Relaxed structures from a DFT study of Co on C's site at the 90° Shockley partial in C (Fd-3m)

They can include metastable forms and reference structures, such as a clean host or a free molecule. Learned potentials proposed many of the starting structures, and made any amorphous part.

The defect in the dipole's cell (C575Co, charge -2, net moment 3 μB), relaxed in r2SCAN:
576
Lattice="12.3639 -12.4029 0.0097 13.8274 12.4029 -0.0127 0 0 10.0687" pbc="T T T"
C 12.934 -10.57 0.013
C 14.342 -10.038 0.017
C 9.911 -8.527 0.011
C 14.279 -8.493 0.012
C 11.361 -7.994 0.012
C 15.702 -7.961 0.009
C 11.342 -6.438 0.01
C 15.689 -6.436 0.007
C 12.799 -5.925 0.009
C 12.819 -4.379 0.008
C 17.145 -4.412 0.007
C 14.283 -3.874 0.006
C 18.591 -3.927 0.018
C 5.399 -3.843 0.003
C 9.898 -3.838 0.005
C 18.626 -2.401 0.027
C 22.825 -2.423 -0.001
C 9.96 -2.286 0.007
C 14.352 -2.331 0.004
C 2.361 -1.815 0.015
C 11.477 -1.788 0.007
C 2.197 -0.247 0.032
C 11.628 -0.244 0.017
C 0.711 0.262 0.014
C 4.982 0.318 0.046
C 13.113 0.259 0.003
C 13.25 1.805 0.005
C 4.837 1.893 0.007
C 8.998 1.93 0.018
C 19.21 2.205 0.042
C 14.736 2.311 0.001
C 10.43 2.377 0.007
C 19.263 3.811 0.024
C 10.486 3.902 0.005
C 14.813 3.857 0.002
C 11.932 4.395 0.003
C 16.299 4.362 0.003
C 20.759 4.392 0.01
C 7.638 5.948 -0.002
C 11.955 5.926 0.003
C 16.317 5.92 0.002
C 9.08 6.437 0.011
C 13.401 6.439 0
C 17.788 6.443 0.004
C 9.075 7.946 0.024
C 13.383 7.979 -0.002
C 17.766 8.01 -0.002
C 10.501 8.462 -0.003
C 14.822 8.504 -0.002
C 14.758 10.05 -0.003
C 20.07 -1.935 0.113
C 8.776 0.448 0.174
C 20.394 -0.45 0.41
C 7.274 0.459 0.843
C 21.896 -0.436 1.077
C 6.948 1.945 1.139
C 7.662 -3.811 1.234
C 7.673 -2.231 1.204
C 9.264 -1.738 1.25
C 18.059 -0.358 1.233
C 15.288 0.238 1.241
C 24.742 0.237 1.245
C 8.327 2.476 1.249
C 5.482 4.459 1.231
C 10.764 -10.595 1.268
C 12.182 -10.057 1.273
C 12.108 -8.507 1.27
C 16.427 -8.469 1.261
C 9.142 -7.995 1.27
C 13.544 -7.983 1.27
C 9.148 -6.428 1.265
C 13.525 -6.441 1.268
C 17.842 -6.439 1.255
C 19.284 -5.955 1.265
C 6.175 -5.927 1.27
C 10.609 -5.91 1.268
C 14.969 -5.927 1.266
C 19.29 -4.456 1.276
C 10.625 -4.357 1.267
C 14.989 -4.395 1.265
C 6.166 -4.342 1.26
C 20.72 -3.966 1.313
C 12.105 -3.855 1.267
C 16.437 -3.899 1.264
C 20.717 -2.469 1.349
C 16.493 -2.368 1.261
C 3.129 -2.321 1.275
C 12.172 -2.311 1.268
C 17.933 -1.896 1.268
C 22.115 -1.937 1.259
C 4.589 -1.76 1.283
C 13.66 -1.808 1.263
C 13.795 -0.264 1.256
C 4.437 -0.198 1.343
C 9.516 -0.189 1.312
C 2.894 0.292 1.304
C 10.973 0.283 1.283
C 19.683 1.605 1.344
C 11.101 1.832 1.269
C 15.438 1.783 1.255
C 2.718 1.855 1.269
Co 21.44 2.146 1.261
C 12.563 2.329 1.265
C 16.958 2.273 1.257
C 4.104 2.404 1.259
C 17.025 3.833 1.261
C 12.635 3.871 1.263
C 8.347 3.961 1.258
C 21.489 3.998 1.261
C 18.526 4.337 1.275
C 9.785 4.426 1.263
C 14.101 4.378 1.261
C 9.8 5.937 1.267
C 14.125 5.923 1.26
C 18.53 5.925 1.264
C 11.237 6.44 1.262
C 15.585 6.44 1.259
C 11.224 7.966 1.261
C 15.565 7.993 1.258
C 12.65 8.49 1.257
C 17.02 8.527 1.258
C 12.593 10.027 1.251
C 14.004 10.564 1.254
C 13.855 12.135 1.253
C 19.474 0.125 1.457
C 7.371 -0.157 2.317
C 6.208 2.471 2.435
C 12.936 -10.569 2.533
C 14.343 -10.036 2.534
C 9.908 -8.528 2.527
C 14.279 -8.494 2.529
C 11.36 -7.995 2.528
C 15.702 -7.968 2.525
C 6.906 -6.438 2.546
C 11.341 -6.439 2.526
C 15.687 -6.443 2.524
C 8.393 -5.914 2.524
C 12.799 -5.926 2.526
C 17.123 -5.939 2.518
C 12.819 -4.38 2.525
C 17.135 -4.43 2.523
C 8.396 -4.335 2.513
C 18.574 -3.964 2.528
C 14.283 -3.875 2.524
C 5.431 -3.814 2.525
C 9.893 -3.832 2.526
C 18.589 -2.481 2.537
C 22.825 -2.404 2.526
C 9.944 -2.276 2.531
C 14.35 -2.333 2.522
C 5.388 -2.218 2.516
C 2.352 -1.817 2.529
C 11.471 -1.784 2.532
C 15.81 -1.839 2.518
C 7.021 -1.696 2.451
C 15.933 -0.29 2.507
C 24.05 -0.306 2.49
C 2.191 -0.247 2.538
C 11.622 -0.242 2.546
C 17.383 0.178 2.48
C 22.539 0.202 2.486
C 0.715 0.262 2.522
C 13.116 0.261 2.531
C 13.253 1.806 2.524
C 4.812 1.943 2.526
C 8.966 1.879 2.517
C 14.74 2.31 2.52
C 23.837 2.31 2.539
C 10.415 2.354 2.524
C 19.255 3.809 2.545
C 10.477 3.892 2.522
C 14.815 3.858 2.519
C 6.204 3.967 2.472
C 11.929 4.389 2.521
C 16.301 4.363 2.519
C 20.758 4.386 2.521
C 7.633 4.455 2.509
C 11.952 5.923 2.52
C 16.32 5.924 2.518
C 7.639 5.954 2.52
C 9.082 6.438 2.53
C 13.399 6.437 2.518
C 17.795 6.449 2.52
C 9.078 7.943 2.544
C 13.382 7.978 2.516
C 17.777 8.027 2.516
C 10.5 8.469 2.524
C 14.819 8.502 2.515
C 14.754 10.049 2.513
C 11.856 10.541 2.509
C 19.971 -1.947 2.646
C 8.823 0.319 2.553
C 17.615 1.738 2.56
C 19.183 2.209 2.584
C 5.031 0.446 2.698
C 22.484 1.693 2.667
C 19.634 -0.464 2.937
C 6.522 0.455 3.376
C 18.136 -0.454 3.615
C 21.952 -0.33 3.744
C 6.851 1.934 3.67
C 10.787 -10.585 3.795
C 12.198 -10.054 3.801
C 12.112 -8.506 3.789
C 16.425 -8.464 3.788
C 9.161 -8.011 3.785
C 13.546 -7.982 3.788
C 9.137 -6.442 3.782
C 13.526 -6.441 3.785
C 17.844 -6.439 3.774
C 6.173 -5.921 3.792
C 10.606 -5.921 3.784
C 14.969 -5.928 3.783
C 19.285 -5.949 3.788
C 10.621 -4.364 3.783
C 14.988 -4.398 3.783
C 19.291 -4.447 3.796
C 6.164 -4.342 3.786
C 20.724 -3.958 3.818
C 12.104 -3.86 3.784
C 16.434 -3.905 3.781
C 7.657 -3.81 3.771
C 16.486 -2.382 3.78
C 3.119 -2.33 3.781
C 12.174 -2.315 3.785
C 7.666 -2.227 3.753
C 17.919 -1.935 3.769
C 22.09 -1.898 3.781
C 4.557 -1.76 3.779
C 13.662 -1.809 3.781
C 9.225 -1.739 3.81
C 13.797 -0.263 3.785
C 4.289 -0.191 3.84
C 15.279 0.239 3.772
C 24.749 0.245 3.757
C 2.844 0.287 3.806
C 10.923 0.289 3.818
C 11.091 1.832 3.788
C 15.426 1.787 3.787
C 2.714 1.859 3.787
C 12.561 2.327 3.782
C 16.931 2.282 3.788
C 21.614 2.278 3.806
C 4.105 2.42 3.786
C 8.292 2.395 3.759
C 17.018 3.839 3.783
C 21.53 3.848 3.776
C 8.33 3.924 3.767
C 12.634 3.87 3.78
C 18.522 4.344 3.788
C 9.775 4.408 3.779
C 14.101 4.377 3.778
C 5.486 4.456 3.752
C 9.794 5.927 3.784
C 14.124 5.922 3.777
C 18.528 5.928 3.783
C 11.235 6.433 3.778
C 15.584 6.438 3.776
C 11.224 7.958 3.776
C 15.564 7.99 3.774
C 12.65 8.489 3.774
C 17.015 8.523 3.773
C 12.593 10.031 3.769
C 14.007 10.565 3.771
C 13.865 12.136 3.764
C 20.714 -2.454 3.851
C 9.37 -0.193 3.858
C 20.126 1.715 3.85
C 20.495 0.175 3.976
C 6.429 -0.176 4.831
C 9.914 -8.524 5.047
C 14.282 -8.492 5.047
C 11.365 -7.993 5.047
C 15.704 -7.96 5.044
C 6.918 -6.46 5.046
C 11.341 -6.44 5.044
C 15.69 -6.434 5.042
C 8.394 -5.926 5.038
C 12.799 -5.925 5.044
C 17.13 -5.928 5.036
C 12.819 -4.38 5.043
C 17.147 -4.41 5.041
C 8.4 -4.348 5.028
C 14.285 -3.873 5.041
C 5.399 -3.842 5.04
C 9.896 -3.842 5.04
C 22.824 -2.424 5.033
C 5.34 -2.288 5.03
C 9.959 -2.287 5.043
C 14.353 -2.33 5.04
C 11.476 -1.79 5.042
C 15.824 -1.835 5.033
C 6.796 -1.722 4.963
C 15.99 -0.292 5.004
C 24.089 -0.287 5.014
C 17.544 0.19 4.963
C 22.637 0.188 4.986
C 13.111 0.259 5.039
C 17.687 1.737 5.013
C 13.248 1.805 5.042
C 4.838 1.894 5.041
C 14.733 2.311 5.04
C 23.819 2.328 5.043
C 10.429 2.377 5.041
C 6.21 2.451 4.967
C 19.267 3.81 5.047
C 10.485 3.902 5.039
C 14.812 3.857 5.039
C 6.2 3.957 5.001
C 20.76 4.348 5.035
C 7.632 4.445 5.023
C 11.932 4.395 5.037
C 16.299 4.363 5.039
C 7.639 5.947 5.032
C 11.955 5.926 5.037
C 16.317 5.92 5.037
C 9.08 6.437 5.045
C 13.4 6.439 5.035
C 17.788 6.442 5.038
C 13.383 7.98 5.033
C 17.766 8.01 5.034
C 10.502 8.461 5.032
C 14.821 8.504 5.033
C 14.757 10.051 5.032
C 11.855 10.542 5.023
C 12.942 -10.567 5.055
C 14.348 -10.036 5.055
C 18.593 -3.926 5.053
C 18.63 -2.398 5.061
C 20.073 -1.935 5.149
C 2.361 -1.814 5.05
C 2.199 -0.247 5.068
C 11.627 -0.244 5.052
C 0.715 0.264 5.051
C 4.982 0.319 5.08
C 22.365 1.764 5.064
C 8.998 1.93 5.052
C 19.259 2.223 5.066
C 9.075 7.946 5.058
C 8.775 0.448 5.208
C 20.402 -0.455 5.44
C 7.274 0.459 5.877
C 21.899 -0.45 6.124
C 7.673 -2.231 6.238
C 6.948 1.946 6.173
C 10.758 -10.585 6.304
C 12.186 -10.052 6.307
C 12.112 -8.505 6.305
C 16.429 -8.468 6.296
C 9.15 -8.028 6.305
C 13.548 -7.981 6.304
C 9.128 -6.45 6.3
C 13.527 -6.439 6.302
C 17.843 -6.438 6.289
C 19.285 -5.955 6.3
C 6.18 -5.938 6.305
C 10.603 -5.926 6.303
C 14.972 -5.924 6.3
C 19.291 -4.457 6.311
C 10.618 -4.365 6.301
C 14.992 -4.391 6.299
C 6.168 -4.344 6.294
C 20.721 -3.968 6.347
C 12.102 -3.86 6.302
C 16.444 -3.893 6.298
C 7.662 -3.812 6.269
C 16.504 -2.357 6.296
C 3.13 -2.321 6.309
C 12.17 -2.314 6.303
C 17.954 -1.881 6.303
C 22.116 -1.947 6.293
C 4.589 -1.757 6.317
C 13.66 -1.809 6.297
C 9.263 -1.739 6.284
C 13.795 -0.264 6.291
C 18.096 -0.32 6.267
C 9.515 -0.189 6.346
C 15.292 0.239 6.275
C 24.743 0.244 6.281
C 2.897 0.293 6.338
C 10.971 0.282 6.318
C 11.099 1.832 6.304
C 15.441 1.782 6.289
C 2.725 1.857 6.303
C 21.544 2.218 6.304
C 12.56 2.329 6.3
C 16.973 2.273 6.291
C 4.108 2.405 6.294
C 8.327 2.476 6.283
C 17.03 3.833 6.295
C 21.493 3.818 6.297
C 12.634 3.871 6.297
C 8.347 3.961 6.292
C 18.53 4.335 6.309
C 9.785 4.426 6.297
C 14.1 4.378 6.295
C 5.484 4.46 6.265
C 9.8 5.936 6.302
C 14.124 5.923 6.294
C 18.533 5.922 6.299
C 11.237 6.439 6.296
C 15.585 6.44 6.294
C 11.224 7.964 6.295
C 15.565 7.993 6.292
C 12.649 8.491 6.291
C 17.02 8.528 6.293
C 12.59 10.032 6.285
C 14.003 10.566 6.288
C 13.858 12.137 6.288
C 20.717 -2.472 6.384
C 4.438 -0.197 6.377
C 19.9 1.696 6.37
C 19.551 0.156 6.502
C 7.371 -0.157 7.351
C 8.395 -4.338 7.546
C 5.388 -2.216 7.548
C 7.02 -1.695 7.485
C 15.942 -0.286 7.537
C 24.041 -0.295 7.513
C 17.401 0.186 7.508
C 22.488 0.194 7.47
C 22.334 1.762 7.517
C 23.81 2.318 7.541
C 6.208 2.471 7.47
C 6.204 3.967 7.507
C 7.633 4.455 7.543
C 13.382 7.978 7.549
C 17.777 8.027 7.548
C 14.819 8.502 7.549
C 14.754 10.049 7.546
C 11.85 10.544 7.54
C 12.944 -10.567 7.561
C 14.349 -10.035 7.565
C 9.909 -8.529 7.561
C 14.282 -8.493 7.562
C 11.364 -7.996 7.561
C 15.704 -7.967 7.559
C 6.917 -6.461 7.563
C 11.34 -6.442 7.561
C 15.689 -6.441 7.558
C 8.392 -5.924 7.556
C 12.799 -5.926 7.56
C 17.124 -5.938 7.552
C 12.819 -4.381 7.559
C 17.137 -4.428 7.557
C 18.576 -3.962 7.562
C 14.284 -3.873 7.557
C 5.431 -3.811 7.556
C 9.891 -3.835 7.56
C 18.594 -2.478 7.571
C 22.824 -2.41 7.559
C 9.943 -2.277 7.565
C 14.352 -2.332 7.555
C 2.353 -1.817 7.562
C 11.47 -1.786 7.566
C 15.816 -1.835 7.551
C 2.193 -0.246 7.571
C 11.621 -0.243 7.58
C 0.719 0.263 7.554
C 8.822 0.319 7.588
C 13.115 0.26 7.564
C 17.649 1.736 7.57
C 13.251 1.805 7.556
C 4.813 1.943 7.56
C 8.966 1.879 7.551
C 19.251 2.228 7.621
C 14.738 2.31 7.55
C 10.414 2.354 7.559
C 19.263 3.809 7.59
C 10.477 3.892 7.556
C 14.815 3.857 7.552
C 20.76 4.345 7.565
C 11.928 4.389 7.555
C 16.302 4.363 7.553
C 11.952 5.922 7.554
C 16.32 5.924 7.551
C 7.639 5.954 7.554
C 9.082 6.437 7.565
C 13.399 6.437 7.552
C 17.795 6.448 7.554
C 9.078 7.941 7.579
C 10.5 8.466 7.557
C 19.975 -1.947 7.682
C 5.032 0.447 7.732
C 19.649 -0.458 7.981
C 6.522 0.455 8.411
C 18.139 -0.451 8.648
C 6.851 1.934 8.705
C 10.787 -10.586 8.805
C 12.198 -10.055 8.809
C 12.112 -8.506 8.82
C 16.425 -8.464 8.823
C 9.161 -8.012 8.823
C 13.546 -7.982 8.82
C 9.137 -6.442 8.816
C 13.526 -6.441 8.819
C 17.844 -6.439 8.809
C 6.174 -5.92 8.814
C 10.606 -5.922 8.818
C 14.969 -5.928 8.817
C 19.285 -5.949 8.822
C 10.621 -4.364 8.817
C 14.989 -4.397 8.817
C 19.291 -4.448 8.831
C 6.164 -4.341 8.807
C 12.104 -3.86 8.817
C 16.435 -3.905 8.815
C 7.657 -3.81 8.802
C 16.487 -2.38 8.813
C 3.12 -2.33 8.815
C 12.174 -2.315 8.818
C 7.666 -2.227 8.785
C 17.921 -1.933 8.802
C 22.088 -1.902 8.808
C 4.557 -1.76 8.813
C 13.662 -1.809 8.814
C 9.225 -1.738 8.843
C 13.798 -0.263 8.815
C 21.949 -0.34 8.762
C 15.281 0.24 8.801
C 24.748 0.242 8.783
C 2.844 0.287 8.84
C 11.091 1.832 8.822
C 15.428 1.787 8.807
C 2.714 1.859 8.82
C 12.561 2.327 8.815
C 16.936 2.281 8.806
C 21.618 2.276 8.812
C 4.104 2.42 8.821
C 8.292 2.395 8.793
C 17.02 3.839 8.813
C 21.532 3.847 8.823
C 8.33 3.924 8.802
C 12.634 3.87 8.813
C 18.523 4.344 8.831
C 9.775 4.408 8.813
C 14.101 4.377 8.811
C 5.486 4.456 8.786
C 9.794 5.927 8.818
C 14.124 5.922 8.81
C 18.529 5.928 8.815
C 11.235 6.433 8.812
C 15.585 6.438 8.81
C 11.224 7.958 8.81
C 15.564 7.99 8.807
C 12.65 8.488 8.806
C 17.016 8.523 8.807
C 12.594 10.029 8.801
C 14.007 10.564 8.802
C 13.865 12.134 8.791
C 20.724 -3.959 8.853
C 20.713 -2.457 8.887
C 4.288 -0.191 8.874
C 9.37 -0.193 8.892
C 10.923 0.289 8.852
C 20.133 1.715 8.905
C 20.497 0.175 9.029
C 6.429 -0.177 9.865
C 22.509 1.685 9.923
C 6.796 -1.722 9.997
C 15.984 -0.295 10.034
C 24.099 -0.309 10.037
C 17.526 0.183 9.996
C 22.669 0.171 9.971
C 17.658 1.736 10.028
C 23.848 2.313 10.042
C 6.209 2.451 10.002
C 6.199 3.957 10.035
C 6.907 -6.435 10.061
C 8.395 -5.916 10.07
C 17.129 -5.93 10.07
C 8.401 -4.344 10.06
C 5.341 -2.29 10.062
C 15.82 -1.838 10.065
C 7.632 4.445 10.058
C 11.862 10.534 10.055
